BeHgGe2As4 (space group I-42m); vdW-DF3-opt2; calculated band-gap energy 0.0 eV
Fr2Au6Se3S (space group Cm, no. 8); GGA-PBEsol; calculated band-gap energy 1.6 eV
Ti2Pt (space group I4/mmm, no. 139); r2SCAN+SOC; calculated band-gap energy 0.0 eV
Zn4SSe3 (space group P-43m), at 2 GPa; HSE06; calculated band-gap energy 2.7 eV
AsScSeTe2 (space group R-3m); DD-RSH-CAM+SOC; calculated band-gap energy 0.3 eV
Ba2Zn3CdO6 (space group C2); evGW0@r2SCAN; calculated band-gap energy 2.8 eV
HfS2 (space group R-3m), at 0.5 GPa; HSE06+D3; calculated band-gap energy 1.8 eV; vs experiment: HfS2 (P-3m1) at ambient pressure: band gap 1.9 eV
NbS (space group P-6m2, no. 187), biaxial ε_∥ = -2%, (10-10) plane; PBEsol+DMFT; calculated band-gap energy 0.0 eV
Hf2SnN (space group P6_3/mmc, no. 194), at the lattice parameters of Hf2GeN; HSE12s; calculated band-gap energy 0.0 eV
HgCPN (space group P2_1/m, no. 11); DD-r2SCANH; calculated band-gap energy 3.7 eV
MgCd4O5 (space group I-4, no. 82), uniaxial [001] strain of -0.75%; PBEsol+D3(BJ); calculated band-gap energy 0.2 eV
RbSnAs (space group R3m, no. 160); HSE06; calculated band-gap energy 0.9 eV